Simulation summary

When GaB₅N₆ (P6̄2m, hexagonal) is calculated with r²SCAN+rVV10 (remark: doubtful: the cell and its end members may not have kept one structure), the energy of mixing from BN and GaN in the P-6m2 structure is 158.4 meV/atom.

When GaB2N3 (Amm2) is calculated with rev-vdW-DF2 (remark: doubtful: the cell and its end members may not have kept one structure), the energy of mixing from BN and GaN in the P-6m2 structure is 93.21 meV/atom.